{"compound": "Ca5Au4(102)", "space_group": "P21/c", "method": "DFT-r2SCAN", "work function [eV]": 2.9}
{"compound": "Ti2CN(10-14)", "space_group": "R-3m", "method": "DFT-r2SCAN", "work function [eV]": 3.4}
{"compound": "Y12Ni6Tl(411)", "space_group": "Im-3", "method": "DFT-r2SCAN", "work function [eV]": 3.0}
{"compound": "ScAl2(010)", "space_group": "Cmmm", "method": "DFT-r2SCAN", "work function [eV]": 3.9}
{"compound": "Chevrel-phase YbMo6S8(10-10)", "method": "DFT-r2SCAN", "work function [eV]": 5.2}
{"compound": "MoB3(10-12)", "space_group": "R-3m", "method": "DFT-PBEsol", "work function [eV]": 5.1}
{"compound": "ThFe4Co(11-20)", "space_group": "P-6m2", "method": "DFT-r2SCAN", "work function [eV]": 3.8}
{"compound": "LaMg6Ag4(11-20)", "space_group": "P-6m2", "method": "DFT-r2SCAN", "work function [eV]": 3.5}
{"compound": "Pd4Cu3Si(114)", "space_group": "I4/mmm", "method": "DFT-r2SCAN", "work function [eV]": 4.8}
{"compound": "Sc2Zr3Ge4", "space_group": "P41212", "system": "(210) surface", "method": "DFT-r2SCAN", "work function [eV]": 3.7}
{"compound": "Cu4Te5Se(021)", "space_group": "Pmmn", "method": "DFT-r2SCAN", "work function [eV]": 4.8}
{"compound": "TiBe2(10-11)", "space_group": "P6/mmm", "method": "r²SCAN+rVV10", "work function [eV]": 4.4}
{"compound": "Ir5Pt(103)", "space_group": "P4/mmm", "method": "DFT-r2SCAN", "work function [eV]": 5.6}
{"compound": "Ga2Hf5N3(01-15)", "space_group": "R-3m", "method": "DFT-r2SCAN", "work function [eV]": 3.6}
{"compound": "Sc2O(001)", "space_group": "I41/amd", "method": "DFT-r2SCAN", "work function [eV]": 3.1}
{"compound": "tetragonal Nb5Ge3(101)", "method": "DFT-r2SCAN", "work function [eV]": 4.0}
{"compound": "Zr3Si(111)", "space_group": "P42/n", "method": "DFT-r2SCAN", "work function [eV]": 3.5}
{"compound": "TmMn6Ga2Sn4", "space_group": "P6/mmm", "system": "(0001) surface", "method": "RPBE", "work function [eV]": 4.4}
{"compound": "trirutile CuTa2O6(110)", "method": "DFT-r2SCAN", "work function [eV]": 6.2}
{"compound": "CoSi4(101)", "space_group": "I4/mmm", "system": "NSP calculation", "method": "DFT-PBEsol", "work function [eV]": 4.7}
{"compound": "NbRh(100)", "space_group": "P2/m", "method": "DFT-r2SCAN", "work function [eV]": 4.5}
{"compound": "TiSeBr(102)", "space_group": "P21/m", "method": "r²SCAN+rVV10", "work function [eV]": 5.0}
{"compound": "CuAsSe(201)", "space_group": "Pnma", "method": "DFT-r2SCAN", "work function [eV]": 4.7}
{"compound": "Th2Zn2In", "space_group": "Cmmm", "system": "(010) surface", "method": "DFT-r2SCAN", "work function [eV]": 4.1}
{"compound": "Sr3Ni2Ga9(031)", "space_group": "Immm", "system": "NSP calculation", "method": "r²SCAN+rVV10", "work function [eV]": 3.3}
{"compound": "Ti2TaSi2(111)", "space_group": "P4/mbm", "method": "DFT-r2SCAN", "work function [eV]": 4.3}
{"compound": "Y4CI5(20-1)", "space_group": "C2/m", "method": "r²SCAN+rVV10", "work function [eV]": 3.8}
{"compound": "Y5Se3(011)", "space_group": "Pnma", "method": "DFT-r2SCAN", "work function [eV]": 3.1}
{"compound": "Ge3Se4(20-1)", "space_group": "C2/m", "method": "r²SCAN+rVV10", "work function [eV]": 5.1}
{"compound": "Sc3Ni2Ir", "space_group": "P-3m1", "system": "(11-20) surface", "method": "r²SCAN+rVV10", "work function [eV]": 3.9}
{"compound": "Sr8Cu3In4N5(010)", "space_group": "Immm", "method": "DFT-r2SCAN", "work function [eV]": 2.4}
{"compound": "Y3Pt4Ga7(112)", "space_group": "C2/m", "method": "r²SCAN+rVV10", "work function [eV]": 4.2}